Calculations on Mg2VTaN4 (space group P2/m) with SevenNet-0 (machine-learned potential) yield a cell volume per atom of 10.2 Å^3/atom.